[PET-OMat-S (machine-learned potential)] SrInP (No. 156): bulk modulus = 38 GPa
[PET-OMAD-S (machine-learned potential)] LuInB2O6 (No. 148): bulk modulus = 136 GPa